formula & space group & functional & remark & result \\
\hline
Cd4ZnHgSe6 & Cm & Stillinger-Weber (force field) & - & isotropic shear modulus μ (Hill approximation) 28.91 GPa; E$_{VRH}$ 73.94 GPa; highest zone-center phonon frequency of the computed cell 299.8 cm-1; ΔE$_{mix}$ vs. P3m1 Cd$_2$HgSe$_3$ and P3m1 Cd$_2$ZnSe$_3$ 0.005 meV atom⁻¹; VRH Poisson's ratio 0.279; longitudinal wave velocity of the polycrystalline aggregate 3.922 km/s \\
tetragonal CuPt$_4$ & I4/m & MACE-MPA-0 (machine-learned potential) & - & isotropic shear modulus μ (Hill approximation) 63.51 GPa; E$_{VRH}$ 174.3 GPa; single-crystal elastic constant C11 297.9 GPa; single-crystal elastic constant C12 186.4 GPa; single-crystal elastic constant C13 199.2 GPa; single-crystal elastic constant C33 279.3 GPa \\
orthorhombic ZnPdCa & Imma & PET-OMat-S (machine-learned potential) & - & isotropic shear modulus μ (Hill approximation) 20.64 GPa; E$_{VRH}$ 56.34 GPa; VRH Poisson's ratio 0.365; longitudinal wave velocity of the polycrystalline aggregate 4.009 km/s; S-wave velocity of the polycrystalline material 1.850 km/s; Debye temperature from elastic constants 230.8 K \\
hexagonal Ta$_4$SiC$_2$Sb & P-6m2 & SevenNet-l3i5 (machine-learned potential) & - & isotropic shear modulus μ (Hill approximation) 58.23 GPa; E$_{VRH}$ 157.5 GPa; single-crystal elastic constant C11 245.8 GPa; single-crystal elastic constant C12 124.2 GPa; single-crystal elastic constant C13 151.8 GPa; single-crystal elastic constant C33 260.2 GPa \\
orthorhombic Ti$_3$MoC$_2$Si$_2$ & Pmm2 & SevenNet-l3i5 (machine-learned potential) & - & isotropic shear modulus μ (Hill approximation) 70.93 GPa; E$_{VRH}$ 183.9 GPa; VRH Poisson's ratio 0.296; longitudinal wave velocity of the polycrystalline aggregate 6.996 km/s; S-wave velocity of the polycrystalline material 3.765 km/s; Debye temperature from elastic constants 528.7 K \\
tetragonal Ni$_2$MnMgC & P4/mmm & PET-OMat-S (machine-learned potential) & not the ground state & isotropic shear modulus μ (Hill approximation) 88.93 GPa; E$_{VRH}$ 224.0 GPa; single-crystal elastic constant C11 285.9 GPa; single-crystal elastic constant C12 79.42 GPa; single-crystal elastic constant C13 68.60 GPa; single-crystal elastic constant C33 403.1 GPa \\
tetragonal magnesium selenate (MgSeO$_4$) & I-4 & DFT (PBEsol) & - & isotropic shear modulus μ (Hill approximation) 6.67 GPa; E$_{VRH}$ 16.96 GPa; single-crystal elastic constant C11 27.03 GPa; single-crystal elastic constant C12 -0.03 GPa; single-crystal elastic constant C13 10.13 GPa \\
Ca4B2O6BrCl & P3m1 & MACE-MPA-0+D3(BJ) (machine-learned potential) & - & isotropic shear modulus μ (Hill approximation) 22.76 GPa; E$_{VRH}$ 60.77 GPa; single-crystal elastic constant C11 137.3 GPa; single-crystal elastic constant C12 55.15 GPa; single-crystal elastic constant C13 26.75 GPa; single-crystal elastic constant C33 85.54 GPa \\
BaLaPd6Au4 & Immm & MACE-MPA-0 (machine-learned potential) & - & isotropic shear modulus μ (Hill approximation) 40.59 GPa; E$_{VRH}$ 107.5 GPa; VRH Poisson's ratio 0.324; longitudinal wave velocity of the polycrystalline aggregate 3.694 km/s; S-wave velocity of the polycrystalline material 1.884 km/s; Debye temperature from elastic constants 229.2 K \\
monoclinic La$_6$Sb$_2$BiAs$_3$ & C2 & PET-OMat-S (machine-learned potential) & - & isotropic shear modulus μ (Hill approximation) 30.26 GPa; E$_{VRH}$ 76.53 GPa; highest zone-center phonon frequency of the computed cell 149.9 cm-1; ΔE$_{mix}$ vs. Immm La$_3$SbAs$_2$ and Immm La$_3$SbBi$_2$ 9.713 meV atom⁻¹; VRH Poisson's ratio 0.265; longitudinal wave velocity of the polycrystalline aggregate 3.841 km/s \\
monoclinic Ga$_2$AlMoSc$_2$ & C2/m & PET-OMAD-S (machine-learned potential) & - & isotropic shear modulus μ (Hill approximation) 55.52 GPa; E$_{VRH}$ 141.1 GPa; highest zone-center phonon frequency of the computed cell 390.4 cm-1; ΔE$_{mix}$ vs. R-3m Sc$_2$MoAl$_3$ and R-3m Sc$_2$MoGa$_3$ -7.768 meV atom⁻¹; VRH Poisson's ratio 0.271; longitudinal wave velocity of the polycrystalline aggregate 5.591 km/s \\
Pd3Pt3Ag2 & C2/m & EAM (force field) & - & isotropic shear modulus μ (Hill approximation) 58.98 GPa; E$_{VRH}$ 162.5 GPa; highest zone-center phonon frequency of the computed cell 227.6 cm-1; ΔE$_{mix}$ vs. Cmmm Pd$_3$Ag and Cmmm Pt$_3$Ag 35.02 meV atom⁻¹; VRH Poisson's ratio 0.378; longitudinal wave velocity of the polycrystalline aggregate 4.393 km/s \\